Ru (0001), bare, reaction Hf(MeCp)2Me(OMe) → C14H19HfO* + H* (by C-H scission; Hf(MeCp)2Me(OMe) = methoxo(methyl)bis(methylcyclopentadienyl)hafnium) at a full inhibitor layer of acetylacetone (enol) (bound by Hacac → C5H7O2* + ½ H2; 2.5 per nm²), A = 1.57 nm² per cell; r²SCAN+rVV10; transition-state Bader charge of the reacting Ru atom: 0.09 e; transition-state Bader charge of the reacting C atom: 0.40 e; transition-state Bader charge of the reacting H atom: -0.10 e